Within harmonic transition-state theory on r2SCAN+rVV10//rev-vdW-DF2, CH₃C(CH)CH₂* → CH₃C(CH)CH* + H* on Mo(110) (remark: the same calculation in rev-vdW-DF2 missed its lab check on barriers) is found to have a lg(k_fwd/s⁻¹) at 200 °C of 10.2, a lg(k_fwd/s⁻¹) at 300 °C of 10.8, a lg(k_fwd/s⁻¹) at 400 °C of 11.2 and a base-10 logarithm of the per-site reverse rate constant in s⁻¹ at 300 °C and unit coverages of 4.9.